Be2MnCl6 (space group C2/c) was studied in r2SCAN+U, where its effective hole mass 29° away from the [101] direction equals 9.9 m₀, its effective hole mass parallel to b equals 10 m₀ and its effective hole mass 14° away from the [10−1] direction equals 13 m₀.